First-principles data

Within hybrid DFT (HSE06), an O vacancy in amorphous In-Si oxide (In:Si = 5:1) (mean over 5 sites with 4 In around the O site) (remark: a learned potential made the glass; not checked against measurements; the RPA puts such levels lower in energy; leaves out sites that trap nothing; some of its traps are shallow in r2SCAN, and may ionise in a larger cell) is found to have a trap depth of ε(+2/0) below the CBM, no hop between the two charge states of 0.10 eV.
Within DFT (PBEsol), wurtzite-type GaN with calcium substituted on 12.5% and tin on 12.5% of the cation sites (stress-free, one quasi-random Ga36Ca6Sn6N48 cell, uniform polarization reversal through the layered hexagonal structure) (remark: not checked against measurements) is found to have a ferroelectric switching energy barrier of 325.9 meV per formula unit, an E_reversed − E_initial (dopants fixed in place) of -2.4 meV per formula unit and a spontaneous polarization P_s (half the switched charge along c) of 122.2 μC/cm2.
Magnesium replacing hafnium complexed with the hydrogen interstitial in hafnium oxide (Pca2_1) (charge 0, spin 1/2, about C1 symmetry, nucleus: Hf with 7 O at 2.02 to 2.24 Å, 2.24 Å from the atom with the most spin) was studied in hybrid DFT (HSE06) (remark: this charge is never the stable one; the electron may be partly the host's own; the isotropic part lacks core polarization), where its ¹⁷⁷Hf A-tensor eigenvalue of smallest magnitude equals -15.4 MHz, its principal component of A(¹⁷⁷Hf) with the second-largest magnitude equals -16.2 MHz and its ¹⁷⁷Hf principal hyperfine coupling constant (largest in magnitude) equals -16.7 MHz.
Within r²SCAN+rVV10//rev-vdW-DF2, the loss of one H atom from adsorbed Rh(CH2CHCH2)3 to the Rh(111) surface, leaving Rh(CH2CHCH2)2(CH2CHCH)* and H*, at a hydrogen precoverage of 12.7 atoms per nm² (1.57 nm² cell) (remark: the same calculation in rev-vdW-DF2 missed its lab check on clean surfaces' barriers; an adsorbed state may be short-lived; the slab's lower magnetic state isn't used) is found to have an E_a from the adsorbed reactant of 0.64 eV.
Within rev-vdW-DF2, an ordered monolayer of C6H6O (R-OH → RO* + ½ H2, R = phenyl) on clean tungsten (110) surface (4.04 molecules per nm², 2 per cell) (remark: not checked against measurements; a ring has leant over, and binds through its carbons) is found to have an energy of reaction per attached molecule starting from the unfunctionalised substrate and the gas (negative if downhill) of -2.24 eV and a ΔE_rxn per unit area (vs uncoated surface + gas, negative if exothermic) of -9.1 eV/nm².
a short-circuited Rh(001)/PbZr0.5Ti0.5O3(001)/Rh(001) capacitor with a tetragonal P4mm film (16 cation planes thick, ending in (Zr,Ti)O2 below and PbO above, ordered alloy, fcc Rh strained to fit the film, single domain, at the top electrode) was studied in PBEsol with a finer k-mesh on r²SCAN+rVV10 geometries (remark: the same calculation in r2SCAN+rVV10 missed its lab check; the electrode is strained by up to 6.0%; an interface reacted; includes any change in the interface's bonding), where its ΔΦ_B for electrons (P away from electrode − P toward electrode) equals -0.04 eV.
Within DFT (PBEsol), the band of the antisymmetric Mo-O stretch of O bonded to Mo (one mode per cell) at the reacting site after the step O-H* + MoO2Cl2 → O-MoO2Cl* + HCl on Si0.5Ge0.5(100) dimer row with OH on Si and H on Ge in every dimer, alternating side to side (1.2 nm² cell) (remark: not checked against measurements; one random arrangement of the alloy; the product may have lower forms) is found to have an absolute IR intensity A per cell (E-field perpendicular to the surface) of 0.7 km/mol.
Within r²SCAN ΔSCF, an O atom (neighbours Ga at 1.96 Å (which has 5 O), In at 2.17 Å (5 O), In at 2.19 Å (5 O), In at 2.37 Å (6 O); 2.93 Å from the defect) at interstitial H (charge -1; as H on metal; nearest metals In at 1.7 Å, Ga at 2.7 Å, In at 2.8 Å, Ga at 2.8 Å and Ga at 3.4 Å) in amorphous indium-gallium oxide (1:1 In:Ga) (remark: not checked against measurements; a learned potential made the glass; usually not the lowest form at this charge; without the cell's charged background, about 0.2 eV higher per unit of positive charge) is found to have an O 1s binding energy relative to the average for oxygen in the defect-free film of -0.13 eV.
Within hybrid DFT (HSE06), nickel replacing yttrium in C-type yttrium oxide (charge -2, spin 1/2, on the Y site with 6 O at a mean 2.28 Å, about C1 symmetry, nucleus: Ni with 3 O at 2.01 to 2.06 Å, part of the defect and with the most spin) (remark: transition-metal guests' couplings missed their lab check; much of the isotropic part may be the PAW potential's error; the orbital term is left out, and may be large) is found to have a ⁶¹Ni principal hyperfine coupling constant of smallest magnitude of 51.4 MHz, a ⁶¹Ni principal hyperfine coupling constant of intermediate magnitude of 101 MHz, a principal component of A(⁶¹Ni) with the largest absolute value of 297 MHz and a core spin-polarization part of the ⁶¹Ni Fermi contact interaction of 101 MHz.
An O atom (in C5HF6O2; bonded to C) of reacted hexafluoroacetylacetone (enol) (split into C5HF6O2 (on Zn) and H (on O)) on hydroxylated wurtzite ZnO(10-10) bearing terminal OH, bridging OH and H2O at 3.0, 3.0 and 3.0 per nm² respectively (coverage 0.75 per nm²) was studied in PBEsol ΔSCF on r²SCAN+rVV10 geometries (remark: its lab check passed, but had no case like this; other products may be lower), where its O 1s BE (vs. E_vac of the adsorbate-free surface, one-point calibration to experiment) equals 536.53 eV and its O 1s BE shift from the substrate signal equals 1.48 eV.
the gas-phase dissociative electron attachment e⁻ + ZnMe(SiMe3) → ZnMe + SiMe3⁻ was studied in CCSD(T)//ωB97X-D3(BJ) (remark: not checked against measurements), where its reaction threshold energy from thermochemistry at 0 K equals 2.10 eV.
Within HSE06 ΔSCF on r²SCAN+rVV10 geometries, a C atom (bonded to 3 H and N; one of 4 alike) of intact adsorbed SiMe2(NMe2)2 on clean MgO(100) slab (coverage 0.71 per nm²) (remark: its lab check passed, but had no case like this) is found to have a C 1s BE (vs. E_vac of the adsorbate-free surface, one-point calibration to experiment) of 290.69 eV.
Within DFT (r2SCAN), monoclinic (P21/c) HfO2 with Al on 3.12% of the cation sites, Sc on 3.12% of the cation sites and compensating vacancies on 1.56% of the O sites (stress-free, one quasi-random Hf30AlScO63 cell) (remark: not checked against measurements) is found to have an ε_∞ (mean) of 4.49.
Within DD-PBE0 on HSE06 geometries, nitrogen replacing phosphorus complexed with an indium monovacancy in indium phosphide (charge -2, spin 1/2, about Cs symmetry, nucleus: In with 4 P at 2.55 to 2.58 Å, 2.55 Å from the atom with the most spin) (remark: the isotropic part lacks core polarization) is found to have an indium-115 isotropic HFC constant of -89.5 MHz and an axial component of the ¹¹⁵In hyperfine tensor, (A∥ − a_iso)/2 of -1.56 MHz.
One impact of a neutral 25 eV Ne atom on bare Si(100)-p(2×2) surface with asymmetric dimers (incident along the normal, aimed at a point 0.1 Å from the highest Si atom, on a line that passes 0.10 Å from Si at the top and 1.82 Å from Si 1.4 Å below the top, slab at 0 K) was studied in PBEsol on r²SCAN geometries (remark: not checked against measurements; the slab is thin for this impact; not converged with the k-mesh; one trajectory, not a mean), where its ΔE from the pre-impact slab and free projectile to the relaxed slab and everything that left it, at rest equals 4.45 eV.
Within rev-vdW-DF2, the band of the Si-O stretch of OH bonded to Hf and Si (mixed with the torsion of OH bonded to Si; 2 modes per cell) at the reacting site before the step Hf-O-H* + TiCl4 → Hf-O-TiCl3* + HCl (earlier: HfCl4 binds at O-H and loses Cl as HCl, then H2O replaces the grafted group's Cl with OH, releasing HCl (three times)) on α-cristobalite SiO2(101) with 4.9 single silanols per nm² (1.6 nm² cell) is found to have an average interatomic distance in the bonds that stretch of 1.682 angstrom.
Titanium replacing hafnium complexed with a hafnium monovacancy in zircon-type hafnium silicate (in its lowest form at each charge) was studied in hybrid DFT (HSE06) (remark: not checked against measurements), where its ΔE_f (q = -2, E_F = E_VBM) at a hydrostatic volume change ΔV/V_0 = -1.5% equals -13 meV, its ΔE_f (q = -2, E_F = E_VBM) at a hydrostatic volume change ΔV/V_0 = +1.5% equals -71 meV, its change in defect formation energy at -2% biaxial strain in the (001) plane for charge state -2, with the Fermi level at the VBM equals -286 meV, its change in defect formation energy at +2% biaxial strain in the (001) plane for charge state -2, with the Fermi level at the VBM equals -284 meV, its formation enthalpy change of the defect in charge state -2 with uniaxial loading along [100] to -1% strain, preferred orientation, Fermi energy at the valence-band edge equals -102 meV and its formation enthalpy change of the defect in charge state -2 with uniaxial loading along [100] to +1% strain, preferred orientation, Fermi energy at the valence-band edge equals -91 meV.
Within HSE06 on r²SCAN+rVV10 geometries, polar orthorhombic (Pca21) HfO2 with Ti on 12.5% of the cation sites (clamped to the polar phase's (001) plane at -2% biaxial strain, in its own lowest orientation, one quasi-random Hf28Ti4O64 cell) (remark: not checked against measurements) is found to have an energy difference from the polar Pca2_1 film, E − E_film(Pca2_1) of -31.2 meV per formula unit.
An O atom (bonded to 2 Si at 1.61 to 1.63 Å with an angle of 147°; 3.1 Å from the defect's centre; 1.0 Å into the Si from the interface) at a Si dangling bond (backed by three Si, a model of the Pb1 centre) with B in place of the Si (charge 0; 1.1 Å into the Si from the interface) in a stack of SiO2 on Si(001) was studied in HSE06 ΔSCF (remark: atoms' shifts narrowly missed their lab check; one small model of the interface), where its O 1s BE shift vs. the same atom without the defect equals -0.16 eV.
the gas-phase abstraction Ta((CH3)3CN)(N(CH3)2)3 + OH → Ta(CH3C(CH2)(CH3)N)(N(CH3)2)3 + H2O was studied in ωB97M-V//ωB97X-D3(BJ) (remark: this method missed its lab check on transition metals' reaction enthalpies), where its enthalpy of reaction at 298 K equals -59.2 kJ/mol, its Gibbs free energy of reaction at 100 °C and 1 bar equals -68.8 kJ/mol, its Gibbs free energy of reaction at 200 °C and 1 bar equals -71.5 kJ/mol, its Gibbs free energy of reaction at 300 °C and 1 bar equals -74.3 kJ/mol and its Gibbs free energy of reaction at 400 °C and 1 bar equals -77.2 kJ/mol.
Within RPBE//rev-vdW-DF2, an adlayer of CH2CHCH2 on Ir(100) (1.19 nm² cell) (remark: a forced packing, past saturation) is found to have a mean energy of formation per adsorbate from CH4(g) and H2(g) at 6.7 per nm² of 4.01 eV.
interstitial O near the interface of HfSiO4 on Si(001) (0.8 Å into the Si from interface 2, the lower (001) face of Si against HfSiO4, bonded to 2 Si at charge 0, bonded to 1 Hf + 1 Si at charge -2, Fermi level at the VBM of Si, against O2 molecules) was studied in hybrid DFT (HSE06) (remark: one site in one model; its depth differs with its charge; not checked against measurements), where its ΔH_f (q = -1) equals -0.96 eV.
Potassium replacing aluminum in aluminum nitride (net spin 0 μB at charge +2 and 1 μB at charge +1) was studied in HISS (remark: the spin is unsure; may be a broken-symmetry spin state; this method missed its lab check), where its (2+/1+) level relative to the valence band maximum equals 1.08 eV and its (2+/1+) level's depth below the conduction band minimum equals 5.53 eV.
the reaction MoO2F2* → MoO2F* + F* on Mo(110) precovered with 10.7 Si per nm² (1.12 nm² cell) was studied in harmonic transition-state theory on r²SCAN+rVV10//rev-vdW-DF2 (remark: the same calculation in rev-vdW-DF2 missed its lab check on clean surfaces' barriers; no saddle, as the path falls straight to the products; may be too fast, as any rise to the separated fragments isn't counted), where its log10 γ at 300 °C, γ = reaction probability per gas-surface collision equals 0.0.